DFT results

Si0.5Ge0.5(100), with OH on each dimer's Si and H on its Ge, on alternate sides of the row, F atom (bonded to Si of the surface; F-surface Si 1.61 Å; one of 2 alike) of reacted ClF3 (split into Cl (on Si) and 3 × F (on Si)), coverage 0.82 per nm²; HSE06 ΔSCF on r2SCAN+rVV10 geometries (remark: one random arrangement of the alloy; other products may be lower); core-level F 1s binding energy (from the vacuum level of the adsorbate-free surface, calibrated to one measured line): 689.38 eV
OH-terminated m-HfO2(001) (7.6 bridging OH nm⁻²), F atom (in ClF2; bonded to Cl, and to Hf of the surface) of reacted ClF3 (split into ClF2 (on Hf and O) and F (on Hf)), coverage 0.95 per nm²; PBEsol ΔSCF on r2SCAN+rVV10 geometries (remark: its lab check passed, but had no case like this; other products may be lower); core-level F 1s binding energy (from the vacuum level of the adsorbate-free surface, calibrated to one measured line): 690.18 eV